Computed values

When La3Rh2Cu2Si4 (Immm) is calculated with DFT-r2SCAN, the interband ε2 (3 eV) is 11 and the interband ε2 (5 eV) is 8.3.
When triclinic C$_{20}$H$_{13}$Br$_2$P (P-1) is calculated with r²SCAN+rVV10, the theoretical band gap is 3.02 eV.
When cubic Pd$_3$CaS$_4$ (Pm-3n) is calculated with DFT-r2SCAN, the nearest neighbours (Pd–S) is 2.36 Å and the nearest neighbours (Ca–S) is 2.88 Å.
When tetragonal CoFeMgP$_2$ (I-4m2) is calculated with DFT-r2SCAN, the shear modulus is 95.7 GPa, the Young's modulus is 242 GPa, the Poisson ratio is 0.26, the density is 5.32 g/cm³, the hydrostatic bulk modulus is 170 GPa and the universal anisotropy index is 0.23.